{"formula": "hydroxylated m-ZrO₂(1̄11) at a bridging OH coverage of 4.5 nm⁻²", "case": "surface O atom (bonded to H and Zr, and to Hf of the adsorbate; donating an H bond to O; 0.9 Å above the adsorbate-free surface's top heavy atom) beside reacted Hf(NEt2)4 (turned into C16H41HfN4 (with H from the slab, on O)), θ = 0.56 nm⁻²", "xc": "r2SCAN ΔSCF on r2SCAN+rVV10 geometries", "remark": "its lab check passed, but had no case like this; other products may be lower", "O 1s binding energy (referenced to the vacuum level of the adsorbate-free surface, calibrated to one measured line) [eV]": 535.60, "O 1s binding energy shift relative to the substrate peak [eV]": 0.94, "initial-state component of the O 1s binding energy shift with respect to the substrate line [eV]": 0.13, "O 1s XPS shift due to final-state effects, measured from the substrate's own peak [eV]": 0.81}
{"formula": "CH₃C(CH₃)NCCH₂(ads) → CH₃CCH₃(ads) + CH₂CN(ads) on η2-phase CuAl(001), Al/Cu-terminated, Miller indices referred to axes b < c < a", "xc": "rev-vdW-DF2", "remark": "this method missed its lab check", "activation barrier relative to the adsorbed reactant [eV]": 1.13}
{"formula": "dissociation of adsorbed CH₃CH₂CH₂ into CH₃CHCH₂* and H* on Si-terminated Mo₅Si₃(110)", "xc": "harmonic transition-state theory on optB88-vdW//rev-vdW-DF2", "remark": "the same calculation in rev-vdW-DF2 missed its lab check on barriers", "log10 of the forward rate coefficient in s⁻¹ at 200 °C": 1.4, "log10 of the forward rate coefficient in s⁻¹ at 300 °C": 3.4, "log10 of the forward rate coefficient in s⁻¹ at 400 °C": 4.8, "common logarithm of the rate constant of the back reaction in s⁻¹ per site, at 300 °C and unit coverages": -0.1}
{"formula": "Ge(100)-(2×1), with one OH and one H on each dimer, and every OH on the same side of the row", "case": "reaction O-H* + SiCl4 → O-SiCl3* + HCl (first ligand exchange), 1.28 nm² cell", "xc": "HSE06-D3(BJ)//r2SCAN+rVV10", "remark": "r2SCAN+rVV10 missed its lab check on barriers", "forward reaction barrier from the adsorbed state [eV]": 0.33, "ETS relative to separated reactants [eV]": -0.27, "Ea,rev (from adsorbed products) [eV]": 0.82, "overall reaction barrier, maximum energy rise from any state to a subsequent state, including product desorption [eV]": 0.38}
{"formula": "HfO₂(1̄11) (monoclinic, hydroxylated, terminal OH 2.3/nm², bridging OH 2.3/nm²)", "case": "band of the C-H stretch of CH3 bonded to Al and Hf (the lower in wavenumber of 2 such; one mode per cell) at the reacting site after the step O-H* + AlMe3 → O-AlMe2* + CH4, A_cell = 1.3 nm²", "xc": "r2SCAN+rVV10", "remark": "the product may have lower forms", "d_avg of the bonds involved in the stretching mode [Å]": 1.105, "Cartesian interatomic force constant along the bond [eV/Å²]": 27.6}
{"formula": "one Au interstitial in carbon-doped oxide (SiCOH) with one in four bridges being CH₂", "case": "q = +1, midgap Fermi level, mean over the most stable site in each supercell", "xc": "r2SCAN+rVV10 on r2SCAN geometries", "remark": "not checked against measurements; the glass is a bond-switching model", "solution energy relative to bulk Au [eV]": 3.40, "dissolution energy with respect to a free Au atom [eV]": -0.42}
{"formula": "heterobilayer of PtSSe over HfS₂, stacked AbC AcB, with atomic planes Se, Pt, S from the bottom up in the upper layer", "case": "site letters run upward, cations lowercase and anions uppercase, layers constrained to equal in-plane lattice constants", "xc": "HSE06 on r2SCAN+rVV10 geometries", "remark": "not checked against measurements", "calculated Eg [eV]": 1.22}
{"formula": "Si2N2O", "sg": "Cmc21", "case": "C on N's site next to P on Si's site, charge +1, spin 1/2, about C1 symmetry, nucleus: P with 1 O at 1.56 Å, 2 N at 1.63 to 1.65 Å and 1 C at 1.73 Å, part of the defect, 1.73 Å from the atom with the most spin", "xc": "HSE", "remark": "the isotropic part lacks core polarization", "³¹P principal hyperfine coupling constant (smallest in magnitude) [MHz]": -74.5, "³¹P hyperfine parameter Ayy (principal value of intermediate magnitude) [MHz]": -82.4, "³¹P A-tensor principal component of greatest magnitude [MHz]": -90.2}
{"formula": "two-layer MgBr₂ in parallel orientation (bottom layer AbC, top layer BcA)", "case": "stacking sequence read from the bottom up, capital letters denote anions", "xc": "HSE06 on r2SCAN+rVV10 geometries", "remark": "not checked against measurements", "E_VBM(Γ) − E_vac (top side) [eV]": -8.159, "fraction of the VBM probability density in layer 1 from the bottom [%]": 50, "fraction of the VBM probability density in layer 2 from the bottom [%]": 50, "conduction band edge at Γ with respect to the vacuum level above the slab [eV]": -2.243, "layer 1 contribution to the CBM (layers counted from the bottom) [%]": 50, "layer 2 contribution to the CBM (layers counted from the bottom) [%]": 50}
{"formula": "Zn diffusion in bulk fcc Rh", "xc": "RPBE", "remark": "the same calculation in r2SCAN missed its lab check", "energy difference between substitutional Zn and the most stable state of Zn there [eV]": 0.00, "substitutional zinc–rhodium vacancy pair energy relative to the most stable zinc state there [eV]": 1.65}
{"formula": "NbC", "sg": "Fm3̄m", "case": "vacancy-mediated migration of gold, on the C sublattice, in a pair with one C vacancy", "xc": "PBEsol on r2SCAN geometries", "remark": "the same calculation in r2SCAN missed its lab check; the ideal crystal is unstable in this method", "diffusion activation energy at constant vacancy concentration [eV]": 3.29}
{"formula": "diffusion of the interstitial C along the (131) twin boundary in C54 TiSi2", "case": "with a the shortest axis and c the longest", "xc": "r²SCAN", "remark": "not checked against measurements", "energy change on moving the defect from bulk TiSi₂ to the boundary (negative if energetically favourable) [eV]": -1.29}